Simulation summary

When LiNiSn (Pmmn, no. 59) is calculated with DFT-r2SCAN, the density ρ is 6.90 g/cm³, the formation energy ΔEcp relative to the most competing phases is 79 meV atom⁻¹, the cohesive energy of the solid is 3.40 eV per atom and the DOS at the Fermi level is 0.35 per eV per atom.
When Ni₃Pt₄ (R3, no. 146) is calculated with DFT-r2SCAN, the maximum local magnetic moment is 1.01 Bohr magnetons, the saturation magnetic polarisation Js is 0.51 T, the magnitude of the spin polarization at the Fermi level is 63 % and the energy of the lowest non-ferromagnetic order relative to the ferromagnetic state is 82 meV per magnetic atom.